Computed values

[PBEsol] hexagonal SrNiO3 (P63/mmc), +3% uniaxial strain along [1-100] (remark: doubtful): electron effective mass = 1.31 electron masses
[AM05] Y3AlO6 (R3): electron effective mass = 0.57 electron masses
[rev-vdW-DF2] ordered GeSe0.25Te0.75 (Pm), +0.8% uniaxial deformation along [100] (remark: doubtful: the gap is so narrow that the bands may be inverted): electron effective mass = 0.56 electron masses
[GAM] NiN4H6O4 (C2/m), at 4 GPa: electron effective mass = 1.57 electron masses
[vdW-DF-cx] SnAsS3 (C2/m): electron effective mass = 0.22 electron masses
[OFR2] MgK2SnS4 (P-42m), fixed MgAg2SnS4 cell: electron effective mass = 0.34 electron masses
[mBJ] LuScCu2O2Se2 (P4mm): electron effective mass = 1.48 electron masses
[GLLB-SC] beryllium diphosphide (P21/c), (010) in-plane biaxial strain of +0.5% (remark: doubtful): electron effective mass = 0.49 electron masses
[r2SCAN+rVV10] MgZnSn2P4O16 (C2/m), (001) in-plane biaxial strain of +3%: electron effective mass = 0.49 electron masses
[r2SCAN+D3(BJ)] Sr2CaSn3O9 (Pm): electron effective mass = 0.38 electron masses
[r2SCAN] HfWO5 (Pm), (001) in-plane biaxial strain of +1% (remark: doubtful): electron effective mass = 1.11 electron masses
[PBEsol] α-sodium monouranate, strained +1.5% in shear between [010] and [100] (remark: doubtful): electron effective mass = 8.68 electron masses
[r2SCAN] RbKCu2C4 (P-4m2), at 4 GPa: electron effective mass = 0.31 electron masses
[r2SCAN] keatite (SiO2) (P43212), -3% uniaxial strain along [110]: electron effective mass = 0.53 electron masses; vs expt.: SiO2 (amorphous): electron mass 0.5 m_e (film, tunnelling effective mass, thermally grown thin oxide, Fowler-Nordheim tunnelling)
[rMGGAC] rhombohedral aluminum carbide: electron effective mass = 0.36 electron masses
[r2SCAN+D3(BJ)] 4H-gallium selenide, strained +4.5% in shear between [1-100] and [11-20]: electron effective mass = 0.36 electron masses; vs expt.: unstrained GaSe (hexagonal, P63/mmc): electron mass 0.5 m_e (in the basal plane)
[PBEsol] Sn2HgZnS4 (R3m): electron effective mass = 0.71 electron masses
[LDA] Te2Se (P63mc): electron effective mass = 0.11 electron masses
[HISS] K2CuC2O6 (Fdd2), at 9 GPa (remark: doubtful): electron effective mass = 6.91 electron masses
[TASK] Ga2Al4P3Sb3 (P-4m2), (001) in-plane biaxial strain of -2.4%: electron effective mass = 0.27 electron masses
[r2SCAN] C6H7NS3 (P21/m): electron effective mass = 2.00 electron masses
[r2SCAN+rVV10] ZnAl2Se4 (R-3m): electron effective mass = 0.37 electron masses
[r2SCAN] HgCd6Te7 (I-4m2): electron effective mass = 0.07 electron masses
[HSE06+D3] SeO3 (Cmcm), at 1 GPa: electron effective mass = 0.65 electron masses
[PBEsol] γ-germanium nitride: electron effective mass = 0.40 electron masses
[LDA] ZrICl (P-1): electron effective mass = 0.80 electron masses
[PBEsol] AuRhO2 (R-3m): electron effective mass = 0.52 electron masses
[PBEsol] CsAgCdSe2 (I-4m2): electron effective mass = 0.14 electron masses
[r2SCAN] ZnBiAlSeTe3 (P1): electron effective mass = 0.30 electron masses
[PBEsol] Cd2HgZnS4 (Pm): electron effective mass = 0.10 electron masses
[r2SCAN] B7NP6 (I-4m2), (001) in-plane biaxial strain of +1.5%: electron effective mass = 0.34 electron masses
[HSE06+D3(BJ)] C28H32CdO9 (C2), at 1.5 GPa: electron effective mass = 2.71 electron masses